Simulation summary

- In$_2$PbO$_4$ (Pnma): hybrid DFT (HSE06) calculated band gap 3.2 eV
- BeZr$_3$B$_5$ (Amm2): phonons alone in r2SCAN, at 300 K mean free path of electrons at 300 K in r2SCAN, with any correction for spin-orbit coupling 17.8 nm, phonon-limited resistivity at 300 K in r2SCAN, with any correction for spin-orbit coupling 9.46 μΩ cm
- Co$_2$LaB$_2$ (I4/mmm): revTPSS net moment 0.0 μB/atom
- NiSO4 (Cmcm): DFT (r2SCAN) calculated band gap 2.7 eV
- V$_2$BN (Cmcm): DFT (r2SCAN) volume 9 Å³/atom
- Ca122 (I4/mmm), (105)-oriented surface: DFT (r2SCAN) surface energy 0.7 J/m2
- MoWCuO$_7$ (C2): hybrid DFT (HSE06) calculated least direct gap 2.97 eV
- Sr$_4$Li (I4/mmm): DFT (r2SCAN) density 2.39 g/cm³, cohesive energy 1.74 eV/atom
- chalcopyrite AgAlS2 (I-42d): hybrid DFT (HSE06) calculated least direct gap 3.16 eV; vs observed: band gap = 3.13 eV (chalcopyrite)
- ordered Mg$_{0.125}$Zn$_{0.875}$Se (F$\bar{4}$3m): hybrid DFT (HSE06) calculated band gap with spin-orbit coupling 2.28 eV, density 4.91 g/cm³, energy above competing phases 8 meV/atom
- Re$_2$NbHf (Fm$\bar{3}$m): r2SCAN+rVV10 volume 17 Å³/atom
- GeSb3O6 (P21): r2SCAN+rVV10 energy of formation -1.4 eV/atom
- Mo9TcGe2B4 (Cm), no spin: DFT (r2SCAN) energy of formation -0.3 eV/atom
- yttrium oxyfluoride (C2/c), temperature: 300: DFT (r2SCAN) lattice thermal conductivity along c at 300 K by the Boltzmann equation in r2SCAN 2.33 W/(m K)
- orthorhombic lead zirconate, spin-restricted: hybrid DFT (HSE06) calculated band gap 3.9 eV
- palladium(II) bromide (P2$_1$/c): perturbation theory (r2SCAN) electronic permittivity, as AMSET was given it 8.1
- Sc$_4$As$_2$Se$_3$ (Immm): DFT (r2SCAN) shear modulus 46 GPa, Young's modulus 113 GPa
- Na2YScSe4 (No. 166): Meep, on r2SCAN with the gap of HSE06 wire grid's extinction ratio at 193 nm 34.4 dB, wire grid's transmittance at 193 nm 26 %
- W$_2$OsTe$_4$ (P$\bar{1}$): r2SCAN+rVV10 density 10.00 g/cm³, energy above competing phases -14 meV/atom, cohesive energy 5.19 eV/atom
- Ca$_2$SrBa$_2$Ge$_2$N$_6$ (C2/c), (11$\bar{1}$)-oriented surface: DFT (r2SCAN) surface energy 0.8 J/m2
- ScSbO$_4$ (P2/c), temperature: 300: DFT (r2SCAN) lattice thermal conductivity along c at 300 K by the Boltzmann equation in r2SCAN 18.03 W/(m K)
- Rh$_2$Ru$_2$SrB$_4$ (P$\bar{4}$): r2SCANh calculated band gap 0.0 eV
- Be2GeSiN4 (I-42m), temperature: 300: Boltzmann equation in PET-MAD, on a structure that the potential relaxed and DFT didn't share of the lattice thermal conductivity that is tunnelling between modes at 300 K by the Boltzmann equation in a learned potential 0.19 %, share of the heat-carrying phonons' scattering that is by four-phonon collisions at 300 K by the Boltzmann equation in a learned potential 1.5 %, free path beyond which half of the heat is carried at 300 K by the Boltzmann equation in a learned potential 220.0 nm, lattice thermal conductivity along a at 300 K by the Boltzmann equation in a learned potential 99.33 W/(m K), lattice thermal conductivity along b at 300 K by the Boltzmann equation in a learned potential 99.33 W/(m K), lattice thermal conductivity along c at 300 K by the Boltzmann equation in a learned potential 65.97 W/(m K)
- NaInTe2 (I4/mcm): r2SCAN+rVV10 (remark: without LO-TO splitting) top optical phonon 194 cm-1
- OsHf$_5$Ge$_3$ (P6$_3$/mcm), gap: HSE06, wavelength: 365, period: 100, width: 30, height: 150: PBEsol, with independent particles film's refractive index n at 365 nm 2.90, film's extinction coefficient k at 365 nm 2.76
- Ag3Hg2In (P2/c): DFT (PBEsol) net moment 0.0 μB/atom
- AlTlSi$_2$O$_6$ (I4$_1$/a): DFT (r2SCAN) volume 15 Å³/atom
- SrCs$_2$SiS$_4$ (P2$_1$/c): DFT (r2SCAN) bulk modulus 23 GPa
- mercuric chloride (P4$_2$/mnm): DFT (r2SCAN) calculated band gap 2.6 eV; vs observed: HgCl2 (Pnma): band gap = 4.4 eV
- ZnLaCsTe$_3$ (Cmcm): DFT (r2SCAN) shear modulus 8 GPa, Young's modulus 20 GPa
- ZnSi$_2$O$_5$ (Cccm): r2SCAN, of the electrons alone, at long wavelengths birefringence 0.046, refractive index 1.540
- Ta3GaC (Cmcm): DFT (r2SCAN) shear modulus 105 GPa, Young's modulus 274 GPa